First-principles data

Formula  System  Theory  Remark  Result
aqueous oxidation of the Si-Si bond of Si(OH)3-SiH2BH3⁻ (a cluster model of boron-doped silicon) by peracetic acid  3 additional explicit water molecules, 1 M etchant, single-step oxidation  r²SCAN-D4/SMD//B3LYP-D4  this method missed its lab check; the change with temperature is unreliable  lg(k/s⁻¹) per bond from Eyring theory at 80 °C and c(etchant) = 1 mol/L 4.9
neutral Nb–O bond hydrolysis in NbO(OH)2–ONbO(OH)2 (Nb2O5 cluster model) in water  model with 3 extra explicit waters, bond hydrolysis in pure water  LC-ωPBE-D3(BJ)/SMD//B3LYP-D4  this method missed its lab check; the change with temperature is unreliable; the metal has fewer neighbors than in many solids, so may react far more easily than its film; the metal may hold too few waters; ωB97M-V's barriers on metals are below measured ones; forms with a further bridge, which can be much lower, were left out  base-10 logarithm of the per-bond Eyring rate (s⁻¹) in neat water at 80 °C 5.6; base-10 logarithm of the per-bond Eyring rate (s⁻¹) in neat water at 160 °C 5.5
Ge–H bond scission by OH⁻(aq) in the SiGe model cluster Ge(SiH3)(OH)2–H  3 additional explicit water molecules, 1 M etchant, associative mechanism  DLPNO-CCSD(T)/CBS//B3LYP-D4 plus ωB97M-V/SMD solvation  this method missed its lab check; the change with temperature is unreliable; ωB97M-V's barriers for Ge and SiGe are far above those from measured etch rates  lg(k/s⁻¹) per bond from Eyring theory at 80 °C and c(etchant) = 1 mol/L -3.3
acid attack by aqueous H3O⁺ that hydrolyzes the Si-O bond of the Si oxynitride model cluster SiF3-OSi(NH2)3  3 additional explicit water molecules, 1 M etchant, associative mechanism  LC-ωPBE-D3(BJ)/SMD//B3LYP-D4  this method missed its lab check; the change with temperature is unreliable  lg(k/s⁻¹) per bond from Eyring theory at 80 °C and c(etchant) = 1 mol/L 7.7; lg(k/s⁻¹) per bond from Eyring theory at 160 °C and c(etchant) = 1 mol/L 8.8
HF-induced Ge-H cleavage in Ge(GeH3)(OH)2-H (Ge cluster model, aqueous)  3 additional explicit water molecules, 1 M etchant, associative mechanism  ωB97M-V/C-PCM//B3LYP-D4  this method missed its lab check; the change with temperature is unreliable; ωB97M-V's barriers for Ge and SiGe are far above those from measured etch rates  lg(k/s⁻¹) per bond from Eyring theory at 80 °C and c(etchant) = 1 mol/L -5.5
aqueous-phase scission of the silicon–oxygen bond in Si(OH)F2-OSiH3 (a molecular model for SiO2) by NH3  3 additional explicit water molecules, 1 M etchant, associative mechanism  DLPNO-CCSD(T)/CBS//B3LYP-D4 plus ωB97M-V/SMD solvation  this method missed its lab check; the change with temperature is unreliable  lg(k/s⁻¹) per bond from Eyring theory at 80 °C and c(etchant) = 1 mol/L -0.4
the aqueous cleavage of the Ge-H bond of Ge(GeH3)(OH)2-H (a cluster model of germanium) by OH⁻  3 further explicit waters, etchant at 1 mol/L, associative path  PBE0-D3(BJ)/SMD//B3LYP-D4  this method missed its lab check; the change with temperature is unreliable; ωB97M-V's barriers for Ge and SiGe are far above those from measured etch rates  lg(k/s⁻¹) per bond from Eyring theory at 80 °C and c(etchant) = 1 mol/L -2.7
aqueous cleavage of the Zn-O bond of Zn(OH)(H2O)2-OGa(OH)2(H2O) (a cluster model of an oxide of In, Ga, Zn or Sn, such as IGZO or ITO) by water  model with 3 extra explicit waters, bond hydrolysis in pure water  ωB97M-V/C-PCM//B3LYP-D4  this method missed its lab check; the change with temperature is unreliable; the metal has fewer neighbors than in many solids, so may react far more easily than its film; the metal may hold too few waters; ωB97M-V's barriers on metals are below measured ones; forms with a further bridge, which can be much lower, were left out  base-10 logarithm of the per-bond Eyring rate (s⁻¹) in neat water at 80 °C 7.1; base-10 logarithm of the per-bond Eyring rate (s⁻¹) in neat water at 160 °C 6.5
aqueous-phase scission of the gallium–antimony bond in Ga(OH)2(H2O)-SbH2 (a molecular model for GaSb) by the OH⁻ ion  microsolvated by 3 additional H2O, c(etchant) = 1 mol/L, bond hydrolysis  r²SCAN-D4/SMD//B3LYP-D4  this method missed its lab check; the change with temperature is unreliable; the metal has fewer neighbors than in many solids, so may react far more easily than its film; the metal may hold too few waters; ωB97M-V's barriers on metals are below measured ones  lg(k/s⁻¹) per bond from Eyring theory at 80 °C and c(etchant) = 1 mol/L 1.6
splitting of the germanium model compound GeH(GeH3)2-GeH3 at the Ge-Ge bond by the OH⁻ anion in water  microsolvated by 3 additional H2O, c(etchant) = 1 mol/L, direct path without an adduct  LC-ωPBE-D3(BJ)/SMD//B3LYP-D4  this method missed its lab check; the change with temperature is unreliable; ωB97M-V's barriers for Ge and SiGe are far above those from measured etch rates  lg(k/s⁻¹) per bond from Eyring theory at 80 °C and c(etchant) = 1 mol/L -7.1
oxidative attack of aqueous HO2⁻ on the Ge–H bond of GeH3-H  3 additional explicit water molecules, 1 M etchant, single-step oxidation  r²SCAN-D4/SMD//B3LYP-D4  this method missed its lab check; the change with temperature is unreliable; ωB97M-V's barriers for Ge and SiGe are far above those from measured etch rates  lg(k/s⁻¹) per bond from Eyring theory at 80 °C and c(etchant) = 1 mol/L -0.8
Si-O bond-breaking step for hydridosilsesquioxane (cluster model SiH(OH)2-OSiH3) reacting with F⁻ in water  3 additional explicit water molecules, 1 M etchant, associative mechanism  LC-ωPBE-D3(BJ)/SMD//B3LYP-D4  this method missed its lab check; the change with temperature is unreliable  lg(k/s⁻¹) per bond from Eyring theory at 80 °C and c(etchant) = 1 mol/L 1.8
aqueous cleavage of the Si-H bond of SiH(SiH3)2-H (a cluster model of silicon) by F⁻ with NH4⁺  1 M pre-complexed etchant, +3 explicit H2O, associative route  LC-ωPBE-D3(BJ)/SMD//B3LYP-D4  this method missed its lab check; the change with temperature is unreliable  decadic logarithm of the Eyring–Polanyi rate per bond in s⁻¹ at 80 °C with the pre-formed etchant complex at 1 mol dm⁻³ -4.1
cleavage of the Si–N bond by aqueous F⁻ in the Si(CH3)3-NHSiH3 cluster model of SiCN  microsolvated by 3 additional H2O, c(etchant) = 1 mol/L, direct path without an adduct  ωB97M-V/C-PCM//B3LYP-D4  this method missed its lab check; the change with temperature is unreliable; ωB97M-V's Si-N barriers are far below those from measured etch rates  lg(k/s⁻¹) per bond from Eyring theory at 80 °C and c(etchant) = 1 mol/L -5.3
aqueous cleavage of the Si-Si bond of Si(OSiH3)(SiH3)(OH)-SiH3 (a cluster model of silicon with oxygen) by F⁻  3 additional explicit water molecules, 1 M etchant, associative mechanism  DLPNO-CCSD(T)/CBS//B3LYP-D4 plus ωB97M-V/SMD solvation  this method missed its lab check; the change with temperature is unreliable  lg(k/s⁻¹) per bond from Eyring theory at 80 °C and c(etchant) = 1 mol/L 3.0
aqueous cleavage of the Si-H bond of SiH-H on an edge of a ten-atom cage cut from silicon and capped with H, as on a (100) face (a cluster model of silicon) by water  microsolvated by 3 additional waters, in pure water, direct adduct-free channel  LC-ωPBE-D3(BJ)/SMD//B3LYP-D4  this method missed its lab check; the change with temperature is unreliable  base-10 logarithm of the per-bond Eyring rate (s⁻¹) in neat water at 80 °C -8.4; base-10 logarithm of the per-bond Eyring rate (s⁻¹) in neat water at 160 °C -6.2
aqueous-phase scission of the silicon–oxygen bond in Si(OH)3-OSiH3 (a molecular model for SiO2) by the NH2O⁻ ion  3 additional explicit water molecules, 1 M etchant, associative mechanism  ωB97M-V/C-PCM//B3LYP-D4  this method missed its lab check; the change with temperature is unreliable  lg(k/s⁻¹) per bond from Eyring theory at 80 °C and c(etchant) = 1 mol/L 4.0
the aqueous cleavage of the Ge-Ge bond of GeH2(GeH3)-GeH3 (a cluster model of germanium) by HF  3 further explicit waters, etchant at 1 mol/L, direct path with no adduct  PBE0-D3(BJ)/SMD//B3LYP-D4  this method missed its lab check; the change with temperature is unreliable; ωB97M-V's barriers for Ge and SiGe are far above those from measured etch rates  lg(k/s⁻¹) per bond from Eyring theory at 80 °C and c(etchant) = 1 mol/L -12.6
neutral In–N bond hydrolysis in InCl2(H2O)–NH2 (InN cluster model) in water  model with 3 extra explicit waters, bond hydrolysis in pure water  r²SCAN-D4/SMD//B3LYP-D4  this method missed its lab check; the change with temperature is unreliable; the metal has fewer neighbors than in many solids, so may react far more easily than its film; the metal may hold too few waters; ωB97M-V's barriers on metals are below measured ones  base-10 logarithm of the per-bond Eyring rate (s⁻¹) in neat water at 80 °C 4.8; base-10 logarithm of the per-bond Eyring rate (s⁻¹) in neat water at 160 °C 5.9
neutral Si–O bond hydrolysis in SiF3–OSi(OH)3 (SiO2 cluster model) in water  associative route in pure H₂O, 3 explicit waters in addition to the reactants  DLPNO-CCSD(T)/CBS//B3LYP-D4 plus ωB97M-V/SMD solvation  this method missed its lab check; the change with temperature is unreliable  base-10 logarithm of the per-bond Eyring rate (s⁻¹) in neat water at 80 °C 5.0; base-10 logarithm of the per-bond Eyring rate (s⁻¹) in neat water at 160 °C 4.6
Si–O bond scission by HF in water for the SiH2(OSiH3)–OSiH3 cluster model of hydrogen silsesquioxane (HSQ)  3 additional explicit water molecules, 1 M etchant, associative mechanism  ωB97M-V/C-PCM//B3LYP-D4  this method missed its lab check; the change with temperature is unreliable  lg(k/s⁻¹) per bond from Eyring theory at 80 °C and c(etchant) = 1 mol/L 1.9
aqueous-phase Si–Cl cleavage through NH3 attack on a Si(SiH3)3–Cl cluster representing silicon after halogen etching  3 additional explicit water molecules, 1 M etchant, associative mechanism  ωB97M-V/C-PCM//B3LYP-D4  this method missed its lab check; the change with temperature is unreliable; rough, as its top isn't a saddle  lg(k/s⁻¹) per bond from Eyring theory at 80 °C and c(etchant) = 1 mol/L 5.0
HF2⁻-mediated Si–N bond breaking in the Si(NH2)3-NH2 cluster model of silicon nitride in water  3 additional explicit water molecules, 1 M etchant, associative mechanism  LC-ωPBE-D3(BJ)/SMD//B3LYP-D4  this method missed its lab check; the change with temperature is unreliable; ωB97M-V's Si-N barriers are far below those from measured etch rates  lg(k/s⁻¹) per bond from Eyring theory at 80 °C and c(etchant) = 1 mol/L 6.4
Si–N scission of a water-solvated silicon nitride cluster (Si(NHSiH3)2F-NHSiH3) by H3PO4 in combination with the H3O⁺ cation  1 M pre-complexed etchant, +3 explicit H2O, associative route  r²SCAN-D4/SMD//B3LYP-D4  this method missed its lab check; the change with temperature is unreliable; ωB97M-V's Si-N barriers are far below those from measured etch rates  decadic logarithm of the Eyring–Polanyi rate per bond in s⁻¹ at 80 °C with the pre-formed etchant complex at 1 mol dm⁻³ 8.0; decadic logarithm of the Eyring–Polanyi rate per bond in s⁻¹ at 160 °C with the pre-formed etchant complex at 1 mol dm⁻³ 7.2